First-principles data

[r²SCAN] HgGa2S2Se2 (C2): electron band mass = 0.17 m_e
[LDA] ordered Mg0.2Cd0.8S (I-4m2): electron band mass = 0.14 m_e
[optB86b-vdW] BiInSb2Se6 (Cm): electron band mass = 0.23 m_e
[HSE06] ordered In0.2Al0.8Sb (Imm2) (remark: doubtful): electron band mass = 0.29 m_e
[HSE06] Ag2CuSbSe4 (I-4): electron band mass = 0.08 m_e
[r²SCAN] Rb2LiIrI2Br4 (C2/m) (remark: doubtful): electron band mass = 1.18 m_e
[PBEsol] CsKCdO2 (C2/m): electron band mass = 0.38 m_e
[r2SCAN+SOC] PbMgCd2Zn2Se6 (Cm): electron band mass = 0.33 m_e
[PBEsol] Mg5HgS2Se2Te2 (P1): electron band mass = 0.18 m_e
[PBEsol] Ag2CdSiSSe3 (Cm): electron band mass = 0.09 m_e
[BEEF-vdW] PbTi2O5 (Pmmn) (remark: doubtful): electron band mass = 1.66 m_e
[HSE06] RbPN2 (Fd-3m): electron band mass = 0.42 m_e
[PBEsol] LiAg2NbS4 (P-42m): electron band mass = 1.25 m_e
[rMGGAC] Ag3NbS4 (P-43m): electron band mass = 1.57 m_e
[AM05+U+SOC] H4CrO2Br2 (C2/m): electron band mass = 1.33 m_e
[HSE06] Ba2NI (R-3m): electron band mass = 0.53 m_e
[r²SCAN] In2Al4P3As3 (P3m1): electron band mass = 0.33 m_e
[LDA] Ba3Sr3S2Se4 (Cm) (remark: doubtful): electron band mass = 0.39 m_e
[r²SCAN] ScInS2 (P6_3/mmc): electron band mass = 0.41 m_e
[r²SCAN] Sr5ZnO6 (C2/m): electron band mass = 0.37 m_e
[PBEsol] LiScNiGe (F-43m) (remark: doubtful): electron band mass = 0.83 m_e
[OFR2] Na2HOBr (P2_1/m): electron band mass = 0.37 m_e
[r²SCAN] Cd2Mg3ZnTe6 (P1): electron band mass = 0.16 m_e
[OFR2] CsRbAu2Te2Se4 (C2): electron band mass = 0.34 m_e